First-principles data

According to r²SCAN, one impact of a neutral 25 eV Ar atom on fluorine-terminated silicon (100) in the 2×1 reconstruction (one F at each end of every dimer) (incident along the normal, on a line that passes 1.28 Å from F 1.5 Å above the top and 1.26 Å from Si at the top, slab at 0 K, at the moment of the greatest force on the projectile) (remark: not checked against measurements; one trajectory, not a mean) has a potential energy (relative to the slab at rest and the projectile far away) of 4.51 eV.
According to r²SCAN, one impact of a neutral 50 eV Ar atom on bare (-111)-oriented monoclinic HfO2 surface (incident along the normal, aimed at a point 0.1 Å from the highest Hf atom, on a line that passes 1.69 Å from O at the top and 0.10 Å from Hf 0.9 Å below the top, slab at 0 K, at the moment of the greatest force on the projectile) (remark: not checked against measurements; the pseudopotentials make the closest collision's repulsion too high; one trajectory, not a mean) has a potential energy (relative to the slab at rest and the projectile far away) of 41.36 eV.
At the r2SCAN+rVV10 on r2SCAN geometries level, one impact of a neutral 25 eV Cl atom on bare W(110) slab (incident along the normal, on a line that passes 0.87 Å from W at the top and 0.84 Å from W 2.1 Å below the top, slab at 0 K, at the moment of the greatest force on the projectile) (remark: not checked against measurements; one trajectory, not a mean) shows a potential energy (relative to the slab at rest and the projectile far away) of 13.16 eV.
At the r2SCAN+rVV10 on r2SCAN geometries level, one impact of a neutral 5 eV Ar atom on (0001)-oriented graphite (snapshot at maximum force on the projectile, 45° off normal, 0 K slab, initial line of flight 1.90 and 0.92 Å from two outermost-layer C atoms) (remark: not checked against measurements; one trajectory, not a mean) shows a potential energy (relative to the slab at rest and the projectile far away) of 1.60 eV.
According to r²SCAN, one impact of a neutral 25 eV Ar atom on bare Cu(111) slab (incident along the normal, on a line that passes 0.71 Å from Cu at the top and 1.90 Å from Cu at the top, slab at 0 K, at the moment of the greatest force on the projectile) (remark: not checked against measurements; one trajectory, not a mean) has a potential energy (relative to the slab at rest and the projectile far away) of 13.87 eV.
At the r2SCAN+rVV10 on r2SCAN geometries level, one impact of a neutral 4 eV Xe atom on bare Pt(111) (incident at 45° from the normal, on a line that passes 0.92 Å from Pt at the top and 1.05 Å from Pt at the top, slab at 0 K, at the moment of the greatest force on the projectile) (remark: not checked against measurements; one trajectory, not a mean) shows a potential energy (relative to the slab at rest and the projectile far away) of 1.63 eV.